Computed values

| formula | symmetry | system | theory | remark | result | experiment |
|---|---|---|---|---|---|---|
| CrFeTe2(10-10) | P-3m1 | 3.5 Å film | PBEsol | - | computed band gap 0.00 eV | - |
| ordered InTe0.25Se0.25S0.5 | P3m1 | As-on-Te substitution, 1 in 4 | PBE+D3(BJ) | - | computed gap between filled and empty levels 0.000 eV | - |
| CoNiPdSi6(100) | Imm2 | 3.8 Å film | PBEsol | - | surface energy 1.47 J/m2 | - |
| Hf4N3 | R3m | - | PBE | - | lattice constant a 3.192 Å; lattice constant c 31.72 Å | - |
| fluorite-type CoSi2(111) | - | 9.2 Å film | PBEsol | - | surface energy 1.77 J/m2 | - |
| ordered CuIn0.5Ga0.5O2 | C2/m | neutral vacant Cu site, 32-atom cell, from the pure elements | PBEsol | - | defect formation energy 1.03 eV | - |
| thortveitite-type Cd2As2O7 | C2/m | (110) surface, 5.6 Å film | PBE | - | mean distance to the nearest neighbour 1.823 Å; distance between the film's outermost nuclei 4.515 Å; shortest distance between two atoms 1.714 Å | - |
| hcp Al | P63/mmc | (10-10) surface, 4.9 Å film | PBEsol | - | density of states within about 0.4 eV of the Fermi level 0.483 states/eV per atom | - |
| ordered Sn0.5Si0.5O2(010) | Cmmm | 12.9 Å film | PBE | - | computed band gap 1.56 eV | - |
| In4Li5 | P-3m1 | - | r²SCAN+rVV10 | - | density of states within about 0.4 eV of the Fermi level 0.165 states/eV per atom | - |
| Cl4NRe | I4 | neutral vacant Re site, 24-atom cell | PBE | - | net spin moment of the cell 1 μB; largest spin moment on one atom 0.427 μB | - |
| Ag2Cr3S5SeTe | P3 | - | MACE-MPA-0 (machine-learned potential) | - | energy of formation -0.42 eV/atom | - |
| Ge2NbSi2W(010) | Cm | 4.9 Å film | PBEsol | - | mean distance to the nearest neighbour 2.551 Å; distance between the film's outermost nuclei 3.446 Å; shortest distance between two atoms 2.389 Å | - |
| zinc blende InP | - | Si-on-In substitution, 1 in 16 | LDA | doubtful | substitution energy 1.06 eV | - |
| ordered PtS0.5SeTe0.5(010) | Cm | 7.6 Å film | PBEsol | - | work function 5.06 eV | - |
| ordered In0.75Ga0.25Se0.75S0.25 | P3m1 | Sb-on-Se substitution (site 2 of 3), 1 in 12 | PBE+D3(BJ) | - | substitution energy 1.66 eV | - |
| CoP2(010) | P21/c | 11.1 Å film | PW91 | - | electron affinity 5.04 eV | - |
| α-CsHF2 | I4/mcm | (100) surface, 9.2 Å film | PBEsol | - | electron affinity 1.09 eV | - |
| MoNiP2 | P-3m1 | under +0.8% of biaxial strain in the (0001) plane (on the ordered crystal's own axes) | PBEsol | - | lattice constant a 3.336 Å; lattice constant c 5.497 Å | - |
| I2SSb2Se | Pmn21 | - | PBEsol | - | mean distance from Se to its 3 nearest neighbours 2.742 Å | - |
| rock salt ClLi(001) | - | 12.7 Å film | LDA | - | surface energy 0.26 J/m2 | - |
| AuBaLaSi3 | Amm2 | - | PW91 | - | density of states within about 0.4 eV of the Fermi level 0.497 states/eV per atom | - |
| epsilon-FeSi | P213 | (001) surface, 6.6 Å film | PBEsol | - | largest spin moment on one atom 1.568 μB | - |
| HfMoSi(100) | Pnma | 10.4 Å film | PBEsol | - | surface energy 3.19 J/m2 | - |
| ordered Ge0.5Si0.5O2(001) | P-421m | 16.7 Å film | HSE06 | - | computed smallest direct gap 2.763 eV | - |
| NbO4V | Imm2 | N-on-O substitution (next to 1 Nb and 1 V), 25% N | HSE06 | - | net spin moment of the cell 1 μB; largest spin moment on one atom 0.738 μB | - |
| As2PSi3 | - | atomically thin sheet | HSE06 | - | electron affinity 3.55 eV | - |
| HfO4V | Cmmm | Ta-on-Hf substitution, 1 in 4 | PBEsol | doubtful | substitution energy 1.25 eV | - |
| PdSi | P213 | - | revTPSS | - | density of states within about 0.4 eV of the Fermi level 0.378 states/eV per atom | - |
| 3R-NbS2 | R3m | - | PBE+D3(BJ) | - | lattice constant a 3.299 Å; lattice constant c 17.64 Å; density 4.703 g/cm³; mean distance to the nearest neighbour 2.465 Å; mean spacing of the layers 5.882 Å | a = 3.33, c = 17.81 Å (3R), density 4.4 g/cm³ (rhombohedral, 298 K) |
| ordered MoSe1.75Te0.25 | P3m1 | neutral Te on the Mo site (site 4 of 4), 48-atom cell, from the pure elements | PBE+D3(BJ) | - | defect formation energy 5.15 eV | - |
| NbO5Ta | Pmc21 | Ru-on-Ta substitution, 1 in 4 | PBEsol | - | substitution energy 8.18 eV | - |